DFT results

crystal & symmetry & system & theory & ionization potential [eV] \\
\hline
(010)-oriented Si$_4$C$_3$Ge surface & Pmc2$_1$ & 11.3 Å thin film & r²SCAN & 5.29 \\